Simulation summary

[HISS] O dangling bond (backed by two Hf) with F in place of the O near the interface of amorphous HfO2 on monolayer MoS2, at a depth of 1.2 Å in amorphous HfO₂ from interface 2 (remark: one site in one model; not checked against measurements): passivation reaction energy (negative if exothermic) exchanging atoms with F2 molecules and O2 molecules (Fermi level at mid-gap of monolayer MoS2) = -2.90 eV